Q: What does r²SCAN give for LiCuAl2 in #123?
A: The hyperbolic bandwidth is 0.00 eV, the metric chroma (C*) is 4, the CIELAB L* is 88, the a* is 2, the CIELAB b* is 3 and the minimum plasma frequency over polarization directions is 7.18 eV.

Task: estimate the r²SCAN result for CsCdNbTe4 in #82.
Answer: ε∞ 6.13, frequency of the lowest-lying optical mode 20 1/cm, frequency of the highest optical mode at the Γ point (LO–TO splitting included) 263 1/cm and vibrational frequency of Cs with all other atoms fixed 37 1/cm

Task: estimate the r²SCAN result for neodymium digermanate in #14 (temperature: 300).
Answer: lattice thermal conductivity along the most conductive direction at 300 K (BTE, r2SCAN) 3.11 W m-1 K-1, mean κ_lat at 300 K with no phonon–isotope scattering (r2SCAN phonon BTE) 2.62 W m-1 K-1, four-phonon contribution to the total scattering rate of heat-carrying phonons at 300 K (BTE, r2SCAN) 6 % and phonon mean free path at 50% cumulative lattice thermal conductivity at 300 K (BTE, r2SCAN) 20.3 nm

Task: estimate the r²SCAN+rVV10 result for titanyl fluoride in #63.
Answer: heat of formation -3.5 eV/atom

Q: What does r²SCAN give for U2Zr3Sn4 in #193?
A: The largest atom-resolved magnetic moment is 2.35 Bohr magnetons, the μ_0M_s is 0.00 T, the magnitude of the spin polarisation of the Fermi-level density of states is 0.0 % and the energy of the lowest non-ferromagnetic order relative to the ferromagnetic state is -27 meV per magnetic atom.

Q: What does r²SCAN give for MgHg2ZnS4 in P2221?
A: The crystallographic density Dx is 5.48 g/cm^3, the decomposition energy ΔEd (compound minus competing phases) is 39 meV/atom and the cohesion energy is 2.74 eV/atom.

Task: estimate the PBE result for CeOsSi in #109.
Answer: magnetization M 0.0 Bohr magnetons per atom

Task: estimate the an optimally tuned hybrid with spin-orbit coupling result for double perovskite Cs2NaBiF6.
Answer: calculated bandgap energy 7.4 eV